First-principles data

PBE0-D3(BJ)//ωB97X-D3(BJ) predicts that the formation of the C2H4⁺/HfF4⁻ ion pair in electron collisions with free HfF4(C2H4) molecules (remark: not checked against measurements) has a thermochemical threshold E_th(0 K) of 10.13 eV. rev-vdW-DF2 gives an ordered monolayer of the sulfonic acid C6H6O3S (R-SO3H → RSO3* + ½ H2, R = phenyl) on clean W(110) (3.54 × 10¹⁴ molecules/cm², 1 per cell) (remark: this kind of calculation missed its lab check; such changes were mostly too negative) a work-function modification Δϕ due to the coating of -3.10 eV. r2SCAN meta-GGA predicts that B on Ga's site next to a vacancy of N in wurtzite GaN (P63mc) (in its lowest form at each charge) (remark: not checked against measurements) has a lowest principal elastic dipole moment at charge +3 and E_F = E_v (positive sign: defect expands the lattice) of -8.5 eV, an intermediate principal value of the elastic dipole tensor (positive = expansive) for charge state +3, Fermi level at the VBM of 1.7 eV and a most positive principal value of the elastic dipole tensor for charge state +3, Fermi level pinned at the VBM (positive for an expansive defect) of 11.2 eV. r2SCAN meta-GGA predicts that the O-Si pair (O_i–Si_Zr) in monoclinic zirconium dioxide (P2_1/c) (defect charge -2, O site with CN = 3, host d(O–Zr) = 2.05–2.16 Å) has a net Bader charge of one oxygen atom located 5.5 Å from the centre of the defect of -1.31 e. rev-vdW-DF2//r2SCAN+rVV10 predicts that a full inhibitor layer of (diethylamino)trimethylsilane (bound by SiMe3(NEt2) → SiC7H18N* + ½ H2) on clean Cu(111) (1.48 nm² periodic slab, molecular surface concentration 1.3 nm⁻²) (remark: r2SCAN+rVV10 missed its lab check on layers' densities and losses; the full layer is unfavourable at 200 °C and 100 Pa; this layer may not form) has a mean per-molecule reaction energy (ΔE) of 0.05 eV and an adsorption reaction energy of the weakest-bound molecule in the layer (negative = exothermic) of 0.17 eV. RPBE-D3//r2SCAN+rVV10 predicts that MoCl5 adsorbate on OH/NH-terminated β-Si3N4(0001) (6.0 OH nm⁻², 6.0 NH nm⁻²) (undissociated, 0.67 molecules/nm²) (remark: not checked against measurements; the surface is metastable, as it has a lower form; a bond of the surface opens) has an adsorption energy (negative if bound) of -1.12 eV. r2SCAN+rVV10 gives an O atom (bonded to H and C; donating an H bond to O) of intact adsorbed EtCOOH on Ru(0001), with a quarter layer of O in hcp hollows (2×2) (coverage 0.99 per nm²) an O–H bond length of 1.00 Å, an O–C bond length of 1.31 Å, a donated H-bond length (H···O) of 1.63 Å and a perpendicular height above the outermost heavy atom of the adsorbate-free substrate of 2.2 Å. ωB97M-V/SMD//B3LYP-D4 with no outer waters and a literature proton hydration energy gives the protolysis of C4H6NO4⁻ in water (C4H6NO4⁻ ⇌ C4H5NO4²⁻ + H⁺) (ligand, in any protonation state: L-aspartate) (remark: this method missed its lab check; the method's mean absolute error on like measurements is 3.0 log units) an acid dissociation exponent at 25 °C of 11.4 and a standard Gibbs energy of reaction (Δ_rG°) at 25 °C of 65.0 kJ/mol. ωB97M-V without VV10//ωB97X-D3(BJ) predicts that gaseous ZnCl2(NHMe2) (name: dichloro(dimethylamine)zinc) (remark: not checked against measurements) has an α_iso (static, electronic) of 13.0 Å³. r2SCAN+rVV10 predicts that Al-doped, O-deficient anatase TiO2 (2 Al_Ti + 1 V_O in 8 f.u.) (lowest arrangement found, (101) film at +2% biaxial strain, space group P-1, the ideal anatase cell's axes) (remark: not checked against measurements; for one orientation of the dopants) has a unit-cell edge length a of 3.350 Å, a unit-cell edge length b of 3.695 Å, a c-axis length of 10.454 Å, a formula unit volume V_fu of 31.42 Å³ and a max(abs(α − 90°), abs(β − 90°), abs(γ − 90°)) of 12.7 °. r2SCAN on HSE06 geometries gives a native Si interstitial (Si_i) in zinc-blende Si0.5Ge0.5 (an ordered alloy, charge -1, spin 1/2, about C1 symmetry, nucleus: Si with 1 Si at 2.37 Å and 3 Ge at 2.41 to 2.42 Å, 2.92 Å from the atom with the most spin) (remark: the state is in doubt; probably depends on the cell's size; the isotropic part lacks core polarization) an A_iso(²⁹Si) of -124 MHz and a ²⁹Si anisotropic hyperfine parameter b (with A∥ = a + 2b) of -2.82 MHz. ωB97X-D3(BJ) gives gaseous SnMe (name: methyltin) a Sn–C distance of 2.180 Å. RPBE at r2SCAN's lattice predicts that a H interstitial (H_i) in B4 zinc(II) oxide (charge +1, C3v symmetry, local vibrational mode: the 2nd highest of 3, a bend or wag of H across its bond to O, 2-fold degenerate) has a harm. freq. of 602 1/cm. r2SCAN+rVV10 predicts that the polar Pca2₁ phase of Hf0.5Zr0.5O2 with 6.25 cat.% Ga and compensating vacancies on 1.56% of O sites ((001) film, -1% epitaxial strain, one Hf15Zr15Ga2O63 SQS supercell) has a mean Born dynamical charge of Ga of 3.51 e, a mean Born dynamical charge of Hf of 5.21 e, a mean Born dynamical charge of Zr of 5.30 e and a mean Born dynamical charge of O of -2.61 e. transition-state theory on HSE06-D3(BJ)//r2SCAN+rVV10 gives the reaction C2H2N3* + H* → triazole at a full inhibitor layer of 1,2,4-triazole (bound by triazole + OH* → C2H2N3* + H2O; 2.7 per nm²) on amorphous Al2O3 surface with an OH density of 7.2 nm⁻² (A = 1.11 nm² per cell) (remark: r2SCAN+rVV10 missed its lab check on layers' densities and losses; one patch of a glass that a learned potential made; the slab has a lower form; with estimated vibrations) a log10[k₊ (s⁻¹)] for the forward reaction at 250 °C of -10.7. PBE0-D3(BJ)//ωB97X-D3(BJ) gives the reactant complex of the gas-phase silylation Cu(iPr-amd) + SiH4 → Cu(SiH3) + HiPr-amd (singlet; HiPr-amd: N,N'-diisopropylacetamidine, iPr-amd: N,N'-diisopropylacetamidinate) (remark: not checked against measurements) an enthalpy at 298 K with respect to the infinitely separated reactants of -101.4 kJ/mol.